| crystal | symmetry | system | theory | computed band-gap energy [eV] |
|---|---|---|---|---|
| tetragonal Sc3TiIn4 | No. 139 | same cell size and shape as LuSc3In4 | HSE06 hybrid DFT | 0.00 |